First-principles data

Formula & Symmetry & System & Theory & Volume [Å3/atom] \\
\hline
Al4 Cr1 Ti4 W1 & P4/m & - & GGA-PBEsol & 15.9 \\
Al2SbAs & Cmmm & 1 + 1 superlattice & PET-OMAD-S (machine-learned potential) & 27.2 \\